DFT results

rhombohedral NiVF6 in R-3 was studied in PBEsol (remark: not the ground state; without LO-TO splitting), where its highest zone-center phonon equals 564 cm-1.